Simulation summary

La₄NiAl₃ (space group Pmm2, #25) | SG4 | density of states within about 0.2 eV of the Fermi level: 1.086 states/eV per atom
MgHg2ZnSe4 (space group R3m) | PBEsol | volume: 26.5 Å³ per atom
InAl₄N₃As₂ (space group R3m, #160), on the lattice of InGa4N3As2 | r2SCAN | density of states within about 0.2 eV of the Fermi level: 0.093 states/eV per atom
MoCuNi₂ (space group I4/mmm, #139), on the lattice of MoPtNi2 | HISS | net moment: 0.29 μB per atom
In₄PAs₂Sb (space group Pmm2, #25) | r2SCAN (remark: without LO-TO splitting) | top optical phonon: 305 cm⁻¹
YAlN2 (space group P2/m), on the lattice of ScAlN2 | PBEsol (remark: doubtful: the gap is so narrow that the bands may be crossed or inverted) | calculated smallest direct gap: 0.053 eV
CsMgRhCl6 (space group P312) | r2SCAN+D3(BJ) | lowest optical phonon at the zone centre (negative if imaginary): 45.89 cm⁻¹ | mean electronic relative permittivity: 2.945 | long-wavelength refractive index (mean over directions): 1.716 | birefringence (extraordinary less ordinary index): -0.144
CaSr₂InO (space group P4/mmm, #123) | LDA | density of states within about 0.4 eV of the Fermi level: 0.523 states/eV per atom